Computed values

- rhombohedral MgCdHf<sub>2</sub>N<sub>4</sub> (#160): r2SCAN+rVV10 theoretical density 9.09 g/cc, E<sub>coh</sub> 5.76 eV atom⁻¹
- tetragonal Sc<sub>15</sub>Ti<sub>16</sub>N<sub>32</sub> (#115): DFT (r2SCAN) theoretical density 4.78 g/cc, E<sub>coh</sub> 6.58 eV atom⁻¹, electronic DOS g(E<sub>F</sub>) 0.26 per eV per atom
- tetragonal CuAuAl<sub>4</sub> (#123): DFT (r2SCAN) theoretical density 6.02 g/cc, energy relative to the most stable decomposition products 5 meV atom⁻¹, E<sub>coh</sub> 3.96 eV atom⁻¹, electronic DOS g(E<sub>F</sub>) 0.28 per eV per atom
- orthorhombic CsAgCuTaTe<sub>4</sub> (#28): DFT (r2SCAN) theoretical density 5.32 g/cc, energy relative to the most stable decomposition products 20 meV atom⁻¹, E<sub>coh</sub> 3.62 eV atom⁻¹
- LiScS2 (P3m1): r2SCAN+rVV10 theoretical density 2.49 g/cc, energy relative to the most stable decomposition products 43 meV atom⁻¹, E<sub>coh</sub> 5.00 eV atom⁻¹
- trigonal Li<sub>6</sub>Zn<sub>2</sub>In<sub>4</sub>Ga<sub>8</sub>Se<sub>12</sub>S<sub>5</sub> (#164): r2SCAN+rVV10 theoretical density 4.52 g/cc, energy relative to the most stable decomposition products 39 meV atom⁻¹, E<sub>coh</sub> 3.45 eV atom⁻¹
- tetragonal ScZrN<sub>2</sub> (#141): DFT (r2SCAN) theoretical density 5.83 g/cc, energy relative to the most stable decomposition products -5 meV atom⁻¹, E<sub>coh</sub> 6.93 eV atom⁻¹, electronic DOS g(E<sub>F</sub>) 0.24 per eV per atom
- 1T-rhodium ditelluride (#164): optB86b-vdW theoretical density 8.22 g/cc, energy relative to the most stable decomposition products 27 meV atom⁻¹, electronic DOS g(E<sub>F</sub>) 0.56 per eV per atom; vs experiment: density = 8.26 g/cm³ (X-ray density)
- trigonal Lu<sub>3</sub>SbTe<sub>2</sub> (#164): vdW-DF-cx theoretical density 9.28 g/cc, energy relative to the most stable decomposition products 7 meV atom⁻¹, electronic DOS g(E<sub>F</sub>) 0.42 per eV per atom
- β-copper aluminum dioxide: DFT (r2SCAN) theoretical density 4.63 g/cc, energy relative to the most stable decomposition products 201 meV atom⁻¹, E<sub>coh</sub> 5.38 eV atom⁻¹; vs experiment: CuAlO2 (delafossite, R-3m): density = 5.06 g/cm³
- orthorhombic Cu<sub>2</sub>Au (#65): DFT (r2SCAN) theoretical density 13.23 g/cc, energy relative to the most stable decomposition products 5 meV atom⁻¹, E<sub>coh</sub> 3.78 eV atom⁻¹, electronic DOS g(E<sub>F</sub>) 0.28 per eV per atom
- HfSbTe (P4/nmm): r2SCAN+D4 theoretical density 9.52 g/cc, energy relative to the most stable decomposition products 208 meV atom⁻¹, electronic DOS g(E<sub>F</sub>) 0.43 per eV per atom
- orthorhombic LaYO3 (Pnma): DFT (r2SCAN) theoretical density 6.00 g/cc, energy relative to the most stable decomposition products 16 meV atom⁻¹, E<sub>coh</sub> 7.08 eV atom⁻¹
- rhombohedral Li<sub>3</sub>Cu<sub>3</sub>Ta<sub>2</sub>Te<sub>8</sub> (#160): DFT (r2SCAN) theoretical density 5.50 g/cc, energy relative to the most stable decomposition products 34 meV atom⁻¹, E<sub>coh</sub> 3.70 eV atom⁻¹
- ZnSiAsP (I212121): DFT (r2SCAN) theoretical density 4.11 g/cc, energy relative to the most stable decomposition products 8 meV atom⁻¹, E<sub>coh</sub> 3.43 eV atom⁻¹
- monoclinic Cu<sub>10</sub>Mn<sub>2</sub>S<sub>7</sub> (#9): DFT (r2SCAN) theoretical density 5.32 g/cc, energy relative to the most stable decomposition products 27 meV atom⁻¹, E<sub>coh</sub> 3.86 eV atom⁻¹
- orthorhombic Sb<sub>2</sub>O<sub>3</sub> (antimony sesquioxide) (#45): DFT-LDA theoretical density 6.33 g/cc; vs experiment: Sb2O3 (phase not stated): density = 5.5 g/cm³
- monoclinic TaIr<sub>2</sub>B<sub>2</sub> (#9): DFT (r2SCAN) theoretical density 16.97 g/cc, energy relative to the most stable decomposition products 66 meV atom⁻¹, E<sub>coh</sub> 7.46 eV atom⁻¹, electronic DOS g(E<sub>F</sub>) 0.35 per eV per atom
- monoclinic Ag<sub>3</sub>AlTe<sub>3</sub> (#4): r2SCAN+rVV10 theoretical density 6.27 g/cc, E<sub>coh</sub> 3.16 eV atom⁻¹
- orthorhombic Be<sub>2</sub>TaBO<sub>6</sub> (#72): DFT (r2SCAN) theoretical density 5.41 g/cc, energy relative to the most stable decomposition products 130 meV atom⁻¹, E<sub>coh</sub> 6.70 eV atom⁻¹
- Ag4WO5 (I-4): r2SCAN+U theoretical density 6.82 g/cc, energy relative to the most stable decomposition products 48 meV atom⁻¹
- TiTa2O4N2 (P42/mnm): DFT (r2SCAN) theoretical density 8.15 g/cc, energy relative to the most stable decomposition products 101 meV atom⁻¹, E<sub>coh</sub> 7.08 eV atom⁻¹
- rhombohedral W<sub>5</sub>Se<sub>4</sub>S<sub>6</sub> (#160): r2SCAN+D4 theoretical density 8.21 g/cc, energy relative to the most stable decomposition products 13 meV atom⁻¹
- rhombohedral Ba<sub>4</sub>PdAs<sub>2</sub> (#166): r2SCAN+rVV10 theoretical density 5.52 g/cc, energy relative to the most stable decomposition products 153 meV atom⁻¹, E<sub>coh</sub> 3.76 eV atom⁻¹, electronic DOS g(E<sub>F</sub>) 0.39 per eV per atom
- Ga2Al4S9 (Cmc21): DFT (r2SCAN) theoretical density 2.93 g/cc, energy relative to the most stable decomposition products 10 meV atom⁻¹, E<sub>coh</sub> 4.20 eV atom⁻¹
- Th3P4 (I-43d): DFT (r2SCAN) theoretical density 8.34 g/cc, energy relative to the most stable decomposition products -97 meV atom⁻¹, E<sub>coh</sub> 6.11 eV atom⁻¹; vs experiment: density = 8.56 g/cm³
- orthorhombic LuRuSi<sub>3</sub> (#65): DFT (r2SCAN) theoretical density 7.19 g/cc, energy relative to the most stable decomposition products 203 meV atom⁻¹, E<sub>coh</sub> 5.41 eV atom⁻¹, electronic DOS g(E<sub>F</sub>) 0.38 per eV per atom
- orthorhombic Ta<sub>2</sub>O<sub>3</sub>F<sub>3</sub> (#53): DFT (r2SCAN) theoretical density 6.24 g/cc, E<sub>coh</sub> 6.61 eV atom⁻¹, electronic DOS g(E<sub>F</sub>) 0.209 per eV per atom
- cubic LiSb<sub>2</sub>Se<sub>4</sub> (#227): r2SCAN+rVV10 theoretical density 5.09 g/cc, energy relative to the most stable decomposition products 57 meV atom⁻¹, E<sub>coh</sub> 3.03 eV atom⁻¹, electronic DOS g(E<sub>F</sub>) 0.75 per eV per atom
- rhombohedral SrSn<sub>2</sub>As<sub>2</sub> (#166): DFT (r2SCAN) theoretical density 5.62 g/cc, energy relative to the most stable decomposition products -20 meV atom⁻¹, E<sub>coh</sub> 3.44 eV atom⁻¹, electronic DOS g(E<sub>F</sub>) 0.01 per eV per atom
- orthorhombic Y<sub>2</sub>S<sub>3</sub> (diyttrium trisulfide) (#62): DFT (r2SCAN) theoretical density 4.20 g/cc, energy relative to the most stable decomposition products 17 meV atom⁻¹, E<sub>coh</sub> 5.81 eV atom⁻¹; vs experiment: Y2S3 (P21/m): cohesive energy = 5.91 eV per atom (heats of formation); Y2S3 (δ, P21/m): density = 3.87 g/cm³
- tetragonal CuBO<sub>2</sub> (#119): DFT (r2SCAN) theoretical density 5.21 g/cc, energy relative to the most stable decomposition products 178 meV atom⁻¹, E<sub>coh</sub> 5.59 eV atom⁻¹